Computed values

A (010)-oriented surface of brookite TiO2 (space group Pbca, no. 61) (thickness t = 13.8 Å) was studied in LDA (remark: doubtful: it includes the strain energy of another functional's geometry), where its surface energy γ equals 1.19 J/m2. In the lab, TiO2 (brookite, Pbca) shows a mean surface energy of 1 J/m² (calorimetry). Within PET-OMAD-S (machine-learned potential), a (101)-oriented surface of CaTaIr (space group P4/nmm, no. 129) (thickness t = 7.5 Å) is found to have a surface energy γ of 1.52 J/m2. A (100)-oriented surface of InGa2P3 (space group C2, no. 5) (thickness t = 17.7 Å) was studied in WC (remark: doubtful: it includes the strain energy of another functional's geometry), where its surface energy γ equals 0.83 J/m2. The (001) surface of Au12Ge (space group Im-3) (3.8 Å film) was studied in PET-OMat-S (machine-learned potential), where its surface energy γ equals 0.78 J/m2.